DFT results

Al2 Au5 Y1 (I4/mmm) by SG4 -> N(E) within ~0.2 eV of EF 0.401 states/eV per atom
Ni1 Pt3 (Pm-3m), on the lattice of NiCd3 by LDA (VWN) (remark: doubtful) -> average vF 2.385 10⁵ m/s
Ag8 Cu1 (C2/m) by SG4 (remark: doubtful: it includes the strain energy of another functional's geometry) -> E_form 0.04 eV/atom
Cu3 Ti2 W2 (P3m1), on the lattice of Ta2Ti2Cu3 by HISS -> computed bandgap energy 0.00 eV